DFT results

Ba2HoO6Ta [No. 225] / r²SCAN (remark: 4f levels left out) / energy above the convex hull 0.0 meV/atom / ρ_calc 7.92 g/cc / formation energy per atom including spin-orbit coupling -3.486 eV per atom